DFT results

We ran harmonic transition-state theory on rev-vdW-DF2 on the reaction Ru(C6H6)(chd)* → Ru(chd)* + C6H6* on Al-terminated RuAl(100) precovered with 22.3 Ru per nm² (1.61 nm² cell, chd: 1,3-cyclohexadiene) (remark: this method missed its lab check on clean surfaces' barriers; the surface itself rearranges; an adsorbate's ring lies on the surface, and has nearly left its metal; it may split as it lands; the saddle has no imaginary mode on a rigid slab; the program warned about an electronic state; the search may have missed a lower arrangement of the layer; an earlier saddle may be higher; may be too fast, as any rise to the separated fragments isn't counted) and found that its log10 of the forward rate constant in s⁻¹ at 200 °C is 10.1, its log10 of the forward rate constant in s⁻¹ at 300 °C is 10.6 and its log10 of the forward rate constant in s⁻¹ at 400 °C is 10.9.